DFT results

With LAK on r2SCAN geometries, we obtain for an In atom (neighbours O at 2.07, 2.14, 2.32 and 2.52 Å; H at 1.69 Å; nearest metal Zn at 3.17 Å; 1.69 Å from the defect) at an O vacancy holding two H (charge 0; as two H on metals; the missing O was bonded to 2 In and 2 Zn; nearest metals In at 2.0 Å, Zn at 2.2 Å, In at 2.3 Å, Zn at 2.5 Å and Zn at 3.5 Å) in InGaZnO<sub>4</sub> in a low-density amorphous state at 5.53 g/cm³ (remark: such values missed their lab check, which had only other elements; a learned potential made the glass) a quadrupole coupling C_Q of ¹¹⁵In of -603 MHz and a field-gradient asymmetry η of 0.50.